Computed values

hexagonal ThFe₂(0001) (space group P6₃/mmc)
functional: r2SCAN meta-GGA
surface energy per unit area: 1.7 J m⁻²